We ran hybrid DFT (HSE06) on a neutral Ni vacancy (site 2 of 4) in Ni9Sn2Sb (I4/mmm) (48-atom cell, from the pure elements) (remark: doubtful: it includes the strain energy of another functional's geometry) and found that its ΔE_f is 0.70 eV.
We ran DFT (r2SCAN) on neutral antisite Sb on the P sublattice (Sb_P) in Sc4C2SbP (P-6m2) (relative to the pure elements, supercell of 32 atoms) and found that its ΔE_f is 1.37 eV.
When a neutral Al vacancy (next to 4 Al, 2 B and 8 Ru) in Ru4Al3B2 (P4/mmm) (36-atom cell, from the pure elements) is calculated with PET-OMAD-S (machine-learned potential), the ΔE_f is 2.90 eV.
When neutral interstitial B (B_i) in Nb2VPd9 (P4/mmm) (relative to the pure elements, supercell of 24 atoms) is calculated with PET-OMat-S (machine-learned potential), the ΔE_f is 0.94 eV.
When a neutral Yb vacancy in YbPt2 (Fd-3m) (24-atom cell, Yb-rich) is calculated with hybrid DFT (HSE06) (remark: doubtful: it includes the strain energy of another functional's geometry), the ΔE_f is 2.46 eV.
When a neutral Br vacancy defect (Vac_Br) in Fr4ClBr3 (Pm-3m) (relative to the pure elements, supercell of 32 atoms) is calculated with DFT (r2SCAN), the ΔE_f is 4.25 eV.
We ran vdW-DF on a neutral Ca vacancy defect (Vac_Ca) in Ca2Ir3Si (R-3m) (relative to the pure elements, supercell of 24 atoms) (remark: doubtful: it includes the strain energy of another functional's geometry) and found that its ΔE_f is 2.79 eV.
We ran DFT (r2SCAN) on a neutral N vacancy defect (Vac_N) (next to 3 Nb and 3 Ti) in Ti2Nb3CN4 (P-6m2) (relative to the pure elements, supercell of 40 atoms) and found that its ΔE_f is 3.62 eV.
When a neutral Mg vacancy defect (Vac_Mg) (next to 3 In, 1 Ir, 4 Mg and 3 Pd) in Mg4IrPdIn2 (P-6m2) (relative to the pure elements, supercell of 32 atoms) is calculated with PET-OMat-S (machine-learned potential), the ΔE_f is 0.82 eV.
When a neutral As interstitial in In2AlPAs2 (P1) (24-atom cell, from the pure elements) is calculated with DFT (r2SCAN) (remark: doubtful: it includes the strain energy of another functional's geometry), the ΔE_f is 3.48 eV.
When a neutral Rh vacancy (site 2 of 2) in Rh3Pd (I4/mmm) (32-atom cell, Pd-rich) is calculated with DFT (r2SCAN) (remark: doubtful), the ΔE_f is 1.54 eV.
We ran hybrid DFT (HSE06) on a neutral Ga vacancy defect (Vac_Ga) in RhZn2Ga (P4/mmm) (relative to the pure elements, supercell of 32 atoms) (remark: doubtful: it includes the strain energy of another functional's geometry) and found that its ΔE_f is 0.88 eV.